Simulation summary

Ga4Te3S, sheet
functional: vdW-DF-cx
remark: doubtful: it includes the strain energy of another functional's geometry
enthalpy of mixing from the two-dimensional end members GaS and GaTe of the same structure type: 33.08 meV per atom

Ga4TeS3, sheet
functional: PBE
enthalpy of mixing from the two-dimensional end members GaS and GaTe of the same structure type: 34.94 meV per atom